{"compound": "Ru(PF2)2(PF3)2* → Ru(PF2)2(PF3)* + PF3* on Ru(0001)", "method": "RPBE//rev-vdW-DF2", "remark": "this method puts whole depositions too far uphill; a ligand is bound by another atom than usual", "ΔE_rxn (species adsorbed separately) [eV]": -0.28}
{"compound": "the reaction CH3OH* → CH3O* + H* on Mo(110) precovered with 2.7 CH2CHCH2 per nm²", "system": "1.12 nm² cell", "method": "rev-vdW-DF2", "remark": "not checked against measurements", "ΔE_rxn (species adsorbed separately) [eV]": -1.59}
{"compound": "Al(CH3)3* + NiCl2* → Al(CH3)3Cl* + NiCl* on NiAl(110) (Al/Ni termination)", "method": "optB88-vdW//rev-vdW-DF2", "remark": "this method puts whole depositions too far uphill", "ΔE_rxn (species adsorbed separately) [eV]": 0.28}
{"compound": "CCHCHC(C)CHC* → CCHCHCC* + CHC* on Rh(211)", "method": "RPBE//rev-vdW-DF2", "remark": "not checked against measurements", "ΔE_rxn (species adsorbed separately) [eV]": -0.42}
{"compound": "reaction Al(CH3)2(Cp)* → Al(CH3)2* + (Cp)* on Al-terminated Al3Ta(110)", "method": "optB88-vdW//rev-vdW-DF2", "remark": "this method puts whole depositions too far uphill", "ΔE_rxn (species adsorbed separately) [eV]": 0.02}
{"compound": "bond scission of adsorbed Co(C2H5)Cl that gives Co(C2H4)Cl* and H* on cobalt (0001)", "method": "optB88-vdW//rev-vdW-DF2", "remark": "this method puts whole depositions too far uphill", "ΔE_rxn (species adsorbed separately) [eV]": -0.31}
{"compound": "the reaction OH* → H* + O* on Si-terminated hexagonal MoSi2(10-11)", "method": "RPBE//rev-vdW-DF2", "remark": "not checked against measurements", "ΔE_rxn (species adsorbed separately) [eV]": -0.32}
{"compound": "amorphous HfO2 with 6.7 OH per nm²", "system": "reaction O-H* + HfCp(NMe2)3 → O-Hf(NMe2)3* + CpH (HfCp(NMe2)3 = (cyclopentadienyl)tris(dimethylamido)hafnium), 1.19 nm² cell", "method": "optB88-vdW//r2SCAN+rVV10", "remark": "not checked against measurements; one patch of a glass that a learned potential made", "ΔE_rxn (separated reactants → separated products, surface annealed) [eV]": -0.96}
{"compound": "amorphous SiO2 surface with an OH density of 4.1 nm⁻²", "system": "reaction O-H* + SiH3(NiPr2) → O-SiH3* + HNiPr2 (SiH3(NiPr2) = (diisopropylamino)silane), 1.45 nm² cell", "method": "ωB97M-V//r2SCAN+rVV10", "remark": "not checked against measurements; one patch of a glass that a learned potential made; the reference surface relaxed to a lower form; the slab has a lower form", "reaction energy from the separated reactants to the adsorbed products [eV]": -1.19, "reaction energy from the separated reactants to the separated products [eV]": -0.69, "byproduct desorption energy, E_des [eV]": 0.50}
{"compound": "H2O(a) + O(a) → 2 OH(a) step on the IrAl(110) slab with both Al and Ir in the terminating layer", "method": "r2SCAN+rVV10//rev-vdW-DF2", "remark": "not checked against measurements", "ΔE_rxn (species adsorbed separately) [eV]": -0.30}
{"compound": "amorphous Si2N2O slab bearing NH2 (1.7 nm⁻²), OH (3.4 nm⁻²) and NH (3.4 nm⁻²)", "system": "reaction NH2* + BuSH → SBu* + NH3 (BuSH = butanethiol), 1.18 nm² cell", "method": "optB88-vdW//r2SCAN+rVV10", "remark": "not checked against measurements; its edge-sharing tetrahedra may be unusually reactive; one patch of a glass that a learned potential made; the gaseous product is hardly bound there; the slab has a lower form", "reaction energy from the separated reactants to the adsorbed products [eV]": -0.44}
{"compound": "HI* + O* → OH* + I* on Al3Sc (111), mixed Al–Sc terminated surface", "method": "optB88-vdW//rev-vdW-DF2", "remark": "not checked against measurements", "ΔE_rxn (species adsorbed separately) [eV]": -0.64}